Calculated properties

Calculations on Rb$_{2}$PbZnCl$_{6}$ [R$\bar{3}$, No. 148] with HSE06 yield a calculated bandgap energy of 3.80 eV.
Calculations on Ba2Zn2Ga3 [C2/m] with r2SCAN yield a calculated bandgap energy of 0.00 eV.
Calculations on chalcopyrite AgInSe$_{2}$ with HSE06 yield a calculated bandgap energy of 0.93 eV. When AgInSe2 (I-42d) is measured, the band gap is 1.24 eV (chalcopyrite, 300 K).
With HSE06, we obtain for (NH$_{4}$)$_{2}$Mn$_{3}$(P$_{2}$O$_{7}$)$_{2}$·2H$_{2}$O [P2$_{1}$/c, No. 14] a calculated bandgap energy of 5.13 eV.
Calculations on CuInF$_{6}$ [R$\bar{3}$, No. 148] with HSE06 yield a calculated bandgap energy of 4.02 eV.
Calculations on ErTmAg$_{2}$Te$_{4}$ [Cmm2, No. 35] with r²SCAN+rVV10 (remark: 4f levels left out) yield a calculated bandgap energy of 1.04 eV.
Calculations on NaFeTiTe$_{3}$ [P$\bar{1}$, No. 2] with HSE06 yield a calculated bandgap energy of 0.71 eV.
With r²SCAN+rVV10, we obtain for K2AgPbBr6 [P21/c] a calculated bandgap energy of 0.00 eV.
Calculations on Ca$_{2}$(HF)$_{2}$(AsF$_{6}$)(HF$_{2}$)$_{2}$F [P4$_{3}$22, No. 95] with HSE06 yield a calculated bandgap energy of 8.00 eV.
Calculations on Cs$_{3}$Cd$_{2}$MnF$_{9}$ [P$\bar{3}$m1, No. 164] with HSE06 yield a calculated bandgap energy of 3.97 eV.
With r2SCAN, we obtain for Pd$_{6}$CuSb$_{2}$ [C2/m, No. 12] a calculated bandgap energy of 0.00 eV.
With HSE06, we obtain for ScIrO4 [P21/c] a calculated bandgap energy of 1.20 eV.